## ScFeAl2 [P4/mmm], (110) surface, 8.3 Å film
rMS-RPBEl results
density of electronic states g(E) within roughly 0.2 eV on either side of the Fermi level: 0.667 states/eV per atom
spin polarization ratio near the Fermi energy: -0.52 %
maximum spin magnetic moment on a single atom: 2.332 Bohr magnetons

## UMn4P2 [P42/mnm], (001) surface, 5.4 Å film
LDA results
remark: doubtful
total magnetic moment per atom: 0.8 μB per atom

## (100) CoPtNi2 surface [I4/mmm, no. 139], 3.6 Å film
HSE06 results
remark: doubtful: it includes the strain energy of another functional's geometry
E_surf: 1.6 J/m²

## CoNiAs [Pnma, no. 62]
r2SCAN results
density of electronic states g(E) within roughly 0.4 eV on either side of the Fermi level: 0.594 states/eV per atom

## Ta2CrS6 [C2/m, no. 12], neutral S vacancy (V_S) (next to 2 Cr and 1 Ta), 36-atom cell
HSE06 results
density of electronic states g(E) within roughly 0.4 eV on either side of the Fermi level: 0.169 states/eV per atom
spin polarization ratio near the Fermi energy: -15.59 %
net spin magnetic moment per cell: 10.93 Bohr magnetons
maximum spin magnetic moment on a single atom: 3.187 Bohr magnetons

## cubic perovskite BaMoO3 [Pm-3m]
HSE06 results
density of electronic states g(E) within roughly 0.4 eV on either side of the Fermi level: 0.319 states/eV per atom

## Tl2O [R-3m], neutral Tl vacancy (site 1 of 2), 24-atom cell
LDA+U results
remark: doubtful: the moment doesn't fit the electron count, so bands are partly filled on this k-mesh
net spin magnetic moment per cell: 0.857 Bohr magnetons
maximum spin magnetic moment on a single atom: 0.211 Bohr magnetons

## Ga4Al3N5P2 [Cm, no. 8], Si incorporated on the Ga sublattice (Si_Ga) (site 3 of 4), 1 in 8
optB86b-vdW results
remark: doubtful: it includes the strain energy of another functional's geometry
substitution energy: 0.1 eV

## BaRh2GaAs [I4mm, no. 107], Hg incorporated on the Ga sublattice (Hg_Ga), 1 in 5
PBEsol results
density of electronic states g(E) within roughly 0.4 eV on either side of the Fermi level: 0.342 states/eV per atom

## YScSi [I4/mmm, no. 139]
MS1 results
calculated energy band gap: 0.0 eV

## Nb2MnSi2 [P4/mbm, no. 127]
r2SCAN results
remark: not the ground state
average volume per atom: 15 Å^3/atom

## TaMo3ReS10 [Cm, no. 8]
rVV10 results
VRH shear modulus G: 34.28 GPa
Young's modulus (Voigt–Reuss–Hill average): 85.30 GPa
ν_VRH: 0.244